{"compound": "zinc-blende silicon carbide", "system": "migration of the Sn interstitial, path: the lowest for long-range travel, charge +4", "method": "DFT (r2SCAN)", "remark": "a rival form or path lies close; not checked against measurements", "lowest principal value of the saddle's elastic dipole less the ground state's orientation average (positive if it expands the crystal) [eV]": -7.8, "middle principal value of the saddle's elastic dipole less the ground state's orientation average (positive if it expands the crystal) [eV]": -3.0, "highest principal value of the saddle's elastic dipole less the ground state's orientation average (positive if it expands the crystal) [eV]": 20.8}
{"compound": "β-silicon nitride", "system": "migration of the Ag interstitial, path: the lowest for long-range travel along one line, charge 0", "method": "hybrid DFT (HSE06)", "remark": "the supercell may bias an open shell's anisotropy; not checked against measurements", "lowest principal value of the saddle's elastic dipole less the ground state's orientation average (positive if it expands the crystal) [eV]": -0.6, "middle principal value of the saddle's elastic dipole less the ground state's orientation average (positive if it expands the crystal) [eV]": 0.3, "highest principal value of the saddle's elastic dipole less the ground state's orientation average (positive if it expands the crystal) [eV]": 0.3}